Computed values

Compound, Case, Method, Remark, log10 k_fwd (s⁻¹) at 200 °C, log10 k_fwd (s⁻¹) at 300 °C, log10 k_fwd (s⁻¹) at 400 °C
reaction IrCp(CO)2* → Ir(CO)2* + (Cp)* on Ir(211) precovered with 5.5 H per nm², cell cross-section 1.82 nm^2, harmonic transition-state theory on r²SCAN+rVV10//rev-vdW-DF2, "the same calculation in rev-vdW-DF2 missed its lab check on clean surfaces' barriers; an adsorbate's ring lies on the surface, and has nearly left its metal; the saddle is mainly another motion than the bond's breaking; may be too fast, as any rise to the separated fragments isn't counted", 11.3, 11.7, 11.9
reaction Rh(acac)3* → Rh(CH3C(O)CHC(CH2)O)(acac)2* + H* on Rh(211) precovered with 1.1 acac per nm², "1.78 nm² cell, acac: acetylacetonate", harmonic transition-state theory on optB88-vdW//rev-vdW-DF2, "the same calculation in rev-vdW-DF2 missed its lab check on clean surfaces' barriers; the barrier may be too high, as the path starts above the reactants' lowest state; may be too fast, as any rise to the separated fragments isn't counted", 2.3, 3.9, 5.0